DFT results

Crystal	System	Theory	Remark	C_Q(¹⁷O) [MHz]
reduced-density amorphous InGaZnO<sub>4</sub> (ρ = 5.24 g cm⁻³)	O atom (bonded to 1 In, 1 Ga and 1 Zn; 2.86 Å from the defect) at an O vacancy holding two H (charge 0; as two H on metals; the missing O was bonded to 2 Ga and 2 Zn; nearest metals Ga at 1.8 Å, Zn at 2.1 Å, Ga at 2.7 Å, Zn at 2.7 Å and Zn at 3.6 Å)	LAK on r²SCAN geometries	such values missed their lab check; a learned potential made the glass; includes a lasting rearrangement of the glass; the sign means little, as η is near 1	-3.59
a-InGaZnO (In:Ga:Zn = 3:1:1)	O atom (bonded to 2 In and 1 Ga at 1.80 to 2.12 Å), pristine, quenched model 1	HSE06 on r²SCAN geometries	such values missed their lab check; a learned potential made the glass	5.61